A neutral vacant Ca site in CaFCl (P63/mmc) (24 atoms per supercell) was studied in PBE+D3, where its total magnetization of the cell equals 1.942 μ_B and its max. atomic spin moment ms equals 0.188 μ_B.
A neutral vacant B site in RbBe2BO3F2 (R32) (36 atoms per supercell) was studied in PBE, where its total magnetization of the cell equals 2.999 μ_B and its max. atomic spin moment ms equals 0.708 μ_B.
Within PBE+D3, a neutral Cl vacancy in BiSeCl (Pnma) (24-atom cell) (remark: doubtful) is found to have a total magnetization of the cell of 0.332 μ_B and a max. atomic spin moment ms of 0.081 μ_B.
C replacing N (next to 4 Si) in ordered Ge0.5Si2.5N4 (R-3m) (1 out of 16) was studied in PBEsol (remark: doubtful), where its total magnetization of the cell equals 0.121 μ_B and its max. atomic spin moment ms equals 0.038 μ_B.